Simulation summary

HSE06 predicts that substitutional O on the N site in ordered In0.125Al0.875N (space group Cm, no. 8) (at the 4b lattice site of an ordered alloy, surrounded by 3 aluminum and 1 indium atoms averaging 1.92 Å from the site) (remark: a lower state may be missing; a charge may not be stable; this method missed its lab check on levels) has a zero-phonon line for hole capture in charge state 0 of 4.22 eV, a reorganisation energy λ for hole capture by a centre of charge 0 of 1.05 eV, an average phonon energy for hole capture in charge state 0 of 67 meV, a lower limit on the Huang–Rhys factor for hole capture by a center of charge 0 of 15.8, a classical barrier for nonradiative hole capture in charge state 0 of 2.37 eV and an E_em (radiative h⁺ capture, initial charge 0) of 3.16 eV.
rev-vdW-DF2 predicts that Ru(hfac)2 adsorbed on Ru(0001) (hfac: hexafluoroacetylacetonate) has a minimum Ru-Ru bond length between adsorbate and surface of 2.52 Å, a d(O_ads–Ru_surf), shortest of 2.07 Å, a d(C_ads–Ru_surf), shortest of 2.17 Å, a longest Ru-O bond length in the adsorbate of 2.10 Å, a longest O-C bond length in the adsorbate of 1.42 Å and a max. C-C bond length (adsorbate) of 1.53 Å.
r2SCAN+rVV10 gives a (0001) slab in vacuum with 10 cation layers cleaved from bulk wurtzite GaN (space group P6_3mc) (2×2 slab, positive and negative faces covered with OH⁻ and H⁺, respectively, at 3 per 35 Å² each) (remark: not checked against measurements) an effective coordination number CN_eff for cation plane 7, starting from the surface with positive polarization charge of 4.0, an effective coordination number CN_eff for cation plane 8, starting from the surface with positive polarization charge of 4.0, an effective coordination number CN_eff for cation plane 9, starting from the surface with positive polarization charge of 4.0 and an effective coordination number CN_eff for cation plane 10, starting from the surface with positive polarization charge of 4.0.
B3LYP-D4/C-PCM predicts that the fourth intermediate in the aqueous cleavage of the Si-N bond of Si(NH2)2F-N(SiH3)2 (a cluster model of silicon nitride) by water (3 further explicit waters, in pure water, associative path; at this point: adduct) has a Si–N distance to the leaving group of 1.835 Å.
r2SCAN+rVV10 gives wurtzite GaN with B on 8.33% of the cation sites ((0001) film at -1% biaxial strain, one quasi-random Ga44B4N48 cell) (remark: not checked against measurements) an a lattice parameter of 3.094 Å and a lattice constant c of 5.119 Å.
r2SCAN+rVV10 predicts that (La,Ti):ZrO2, tetragonal P42/nmc, 6.25% La plus 3.12% Ti cation-site substitution with compensating vacancies on 1.56% of O sites (zero external stress, random alloy modelled by one Zr29La2TiO63 SQS) has an average AIM (Bader) charge of La of 2.16 e, an average AIM (Bader) charge of Zr of 2.69 e, an average AIM (Bader) charge of Ti of 2.31 e and an average AIM (Bader) charge of O of -1.34 e.
LAK + Boltzmann transport with a constant mean free path gives Zr5Pd9P7 (space group Amm2, no. 38) (r²SCAN meta-GGA geometry, axes labelled b, c, a from longest to shortest) (remark: not checked against measurements) a transverse Lorentz-force magnetoresistance Δρ/ρ (mean over three axes, B × MFP = 100 T nm) of 3.0 %, a transverse Lorentz-force magnetoresistance Δρ/ρ (mean over three axes, B × MFP = 1000 T nm) of 66 %, an orbital Δρ_∥/ρ_0 averaged over three axes at Bℓ = 100 T·nm of 1.4 % and an orbital Δρ_∥/ρ_0 averaged over three axes at Bℓ = 1000 T·nm of 22 %.
r²SCAN predicts that the 24 Zn atoms in a-InGaZnO4 obtained at a quenching rate of 270 K ps⁻¹ (pristine structure from quench run 5) (remark: not checked against measurements; a learned potential made the glass) has a mean Zn 1s core-level binding-energy shift in the initial-state approximation for the 21 sites bonded to 4 O, with respect to the mean of all Zn sites of 0.02 eV and a mean Zn 1s core-level binding-energy shift in the initial-state approximation for the 3 sites bonded to 5 O, with respect to the mean of all Zn sites of -0.16 eV.
optB88-vdW on rev-vdW-DF2 geometries predicts that an ordered monolayer of the aminosilane C12H29NSi (O-H* + R-SiMe2(NMe2) → O-SiMe2R* + HNMe2, R = octyl) on α-quartz SiO2(0001) slab with a geminal hydroxyl coverage of 9.7 OH/nm² (areal density 1.95 nm⁻², 2-molecule supercell) (remark: not checked against measurements) has a ΔE_rxn per molecule (vs uncoated surface + gas, negative if favourable) of -1.37 eV.
PBEsol on rescaled r2SCAN geometries predicts that interstitial He (He_i) diffusion in TiN (space group Fm-3m, no. 225) (remark: not checked against measurements) has a 3D migration energy barrier E_m without zero-point correction of 0.82 eV and a 3D diffusion barrier with r2SCAN zero-point correction of 0.79 eV.
rev-vdW-DF2//r2SCAN+rVV10 predicts that the reaction MoF6 → MoF5* + F* at a full inhibitor layer of acetic acid (bound by AcOH + NH2* → C2H3O2* + NH3; 4.3 per nm²) on non-crystalline Si3N4 with 4.3 surface NH2 and 4.3 surface NH per square nanometer (cell footprint 1.16 nm²) (remark: not checked against measurements; its edge-sharing tetrahedra may be unusually reactive; one patch of a glass that a learned potential made; the slab has a lower form) has a ΔE, separated reactants → adsorbed products of -0.75 eV.
ωB97M-V//r2SCAN+rVV10 predicts that the reaction O-H* + MoO2Cl2 → O-MoO2Cl* + HCl at a full inhibitor layer of (dimethylamino)trimethylsilane (bound by SiMe3(NMe2) + H* → SiC3H9* + C2H7N; 3.9 per nm²) on OH-terminated amorphous Ta2O5 (4.7 OH nm⁻²) (cell footprint 1.27 nm²) (remark: not checked against measurements; one patch of a glass that a learned potential made; the slab has a lower form) has a reaction energy including product desorption, relative to the separated reactants of 0.92 eV.
harmonic transition-state theory on rev-vdW-DF2 predicts that the reaction CH3CHCH2* → CH3CHCH* + H* on Si-terminated C49-TiSi2(021) (axes a < c < b) (remark: this method missed its lab check on barriers; the barrier may be too low, as DFT didn't follow the whole path) has a log10 k_f(200 °C) in s⁻¹ of 5.2, a log10 k_f(300 °C) in s⁻¹ of 6.5, a log10 k_f(400 °C) in s⁻¹ of 7.5, a log10 of the backward rate constant in site⁻¹ s⁻¹ at 300 °C and unit coverages of 3.7 and a log₁₀ of the surface reaction probability per collision from the gas phase at 300 °C of -1.7.
TASK predicts that substitutional N on an O site with added F near the amorphous Al2O3/amorphous InGaZnO4 interface (depth in a-InGaZnO4 = 0.2 Å, relative to interface 1) (remark: one site in one model; a metastable level in HSE06; the glass itself may hold the carrier; includes a wider rearrangement of the stack; the same calculation in HSE06 missed its lab check) has a (+2/+1) charge transition level above the VBM of amorphous InGaZnO4 of 1.97 eV and a (+1/0) charge transition level above the VBM of amorphous InGaZnO4 of 1.73 eV.
PBE0-D3(BJ)//ωB97X-D3(BJ) gives the gas-phase dissociative electron attachment e⁻ + SiH2(NEt2)2 → SiH(NEt2)2 + H⁻ (remark: not checked against measurements) a thermochemical threshold at 0 K of 3.14 eV.
r2SCAN on r2SCAN+rVV10 geometries predicts that reacted AlCl3 (split into Al (on Ta) and 3 × Cl (on Ta)) on bare Ta(110) surface (adsorbate coverage of 0.81 per nm²) (remark: other products may be lower) has a work function of the adsorbate-covered surface of 4.40 eV.
RPBE predicts that adsorbed NO on bare Mo(110) (adsorbed as the whole molecule, 0.89 per square nanometre) has a length of the shortest adsorbate-to-surface N-Mo bond of 2.00 Å.
a collision-limit estimate on r2SCAN-D4//PBE0-D3(BJ) with Lindemann falloff gives the gas-phase reaction IrF4 → IrF3 + F (remark: not checked against measurements) a log10 of the upper limit to the rate constant in s⁻¹ at 300 °C in 100 Pa of N2 of -22.1.
HSE06 at r2SCAN's lattice gives a pair made of a substitutional Zn dopant and a substitutional N dopant in Si (charge -1, C3v symmetry, local vibrational mode: the only one, 2-fold degenerate) a vibrational wavenumber in the harmonic approximation using a cell with 64 sites and a single k point of 643 cm⁻¹.
ωB97M(2)//PBE0-D3(BJ) predicts that the gas-phase reaction Ta(NEt2)5 → TaH(NEt2)4 + EtN=CHMe (remark: not checked against measurements) has a single-step enthalpy barrier at 298 K of 155.4 kJ/mol.
r2SCAN+rVV10 predicts that w-GaN:Sc with Sc at 8.33% of cation sites ((0001) epitaxial film, -2% biaxial strain, alloy modeled by one Ga44Sc4N48 SQS) has an average AIM (Bader) charge of Ga of 1.67 e, an average AIM (Bader) charge of Sc of 1.89 e and an average AIM (Bader) charge of N of -1.69 e.
PBEsol + dilute-defect thermodynamics gives an Al interstitial in Re2Al (space group I4/mmm, no. 139) (lowest-energy non-dumbbell interstitial found, in an open site) (remark: not checked against measurements) an effective formation energy at 300 °C in the stoichiometric crystal of 7.42 eV, an effective formation energy at 300 °C with 0.2 at.% excess Al of 6.48 eV and an effective formation energy at 300 °C with 0.2 at.% excess Re of 8.36 eV.
a collision-limit estimate on ωB97M(2)//PBE0-D3(BJ) with Lindemann falloff gives the gas-phase reaction TiI4 → TiI3 + I (remark: not checked against measurements) a log10 of the upper limit to the rate constant in s⁻¹ at 300 °C in 100 Pa of N2 of -8.3.
r²SCAN predicts that w-Al0.67Sc0.33N:Y with Y at 12.5% of cation sites (zero external stress, random alloy modelled by one Al26Sc16Y6N48 SQS) has a longitudinal acoustic velocity along c (open circuit) of 8.06 km/s.
r2SCAN-D4//ωB97X-D3(BJ) gives the vapor-phase elimination of atomic Cl from NbCl5(AsH3) to give NbCl4(AsH3) (remark: not checked against measurements) a 0 K bond dissociation energy of 3.13 eV.
RPBE ΔSCF on r2SCAN+rVV10 geometries gives a Si atom (in ClSi; bonded to Cl, and to 2 Ru and Al of the surface) of reacted SiCl2 (split into ClSi (on Al and Ru) and Cl (on Al and Ru)) on clean RuAl(110) (adsorbate coverage of 1.00 per nm²) (remark: not checked against measurements; other products may be lower) a ΔBE(Si 2p3/2) vs. Si bonded to 2 Cl in gas-phase SiCl2, after adding the work function Φ of the adsorbate-free surface of -4.82 eV.
rev-vdW-DF2 predicts that Br adatom on a freestanding 2H-WS2 monolayer (remark: not checked against measurements) has a ΔE_f (q = 0, solid Br reference) of 0.76 eV.
PBEsol + Boltzmann transport gives thin melt-quenched SiO2 liner on CsCl-type RhAl(110) (39 atoms/nm² layer, averaged over 2 samples, 100 Å² surface cell) (remark: the same calculation in r2SCAN missed its lab check on pure metals; a learned potential made the layer; a wider cell would probably scatter more) a fraction of drift momentum lost in surface scattering, 1 - p (0 if specular) of 0.284, a direction-averaged (ρ − ρ_bulk)·d per surface of a thick film of 7.86 μΩ cm nm, a dρ/d(1/t) per surface in the thick-film limit, J ∥ [001] of 8.71 μΩ cm nm and a dρ/d(1/t) per surface in the thick-film limit, J ∥ [1-10] of 6.97 μΩ cm nm.
PBE0-D3(BJ)//ωB97X-D3(BJ) (ωB97X-V for some structures) gives an intermediate of the gas-phase oxidative addition MoCp(CO)(NO) + H2 → MoH2Cp(CO)(NO) (singlet, with both the old and the new bonds) (remark: not checked against measurements) a H(298 K) − ΣH(free reactants, 298 K) of -119.2 kJ/mol.
B3LYP-D4/C-PCM predicts that the second transition state (TS2) on the pathway in which HF2⁻ attacks In(OH)2(H2O)-PH2 (a cluster representing InP) in water and breaks its In–P bond (3 further explicit waters, etchant at 1 mol/L, a path on which the metal first binds the new group; at this point: H transfer) has an In–P distance to the leaving group of 2.549 Å and a magnitude of the unstable-mode frequency of 812 cm⁻¹.
DD-r2SCAN + one-dimensional multiphonon theory with HSE06 coupling predicts that a Ga vacancy defect in beta-Ga2O3 (space group C2/m, no. 12) (Ga site, CN = 4 (O), d_avg = 1.84 Å, M = 1 μB (q = -2), 0 μB (q = -3), metastable at q = -3) (remark: one charge is never the lowest (negative U); an unsure charge correction; the host also self-traps holes; from an extrapolated curve; other routes probably dominate; near or past the s-wave limit, so it only shows fast capture; such values missed their lab check badly, and real capture can be far faster) has a direct nonradiative multiphonon hole capture cross section at room temperature, initial charge state -3 of 6.2e-20 cm².
r²SCAN gives lithium interstitial in methylated silica glass (SiCOH) with two methyls per three silicon atoms (for q = +1, averaged over cells with only the lowest-energy site of each counted) (remark: this method missed its lab check; the glass is a bond-switching model) a distance between Li and the closest atom of 1.96 Å.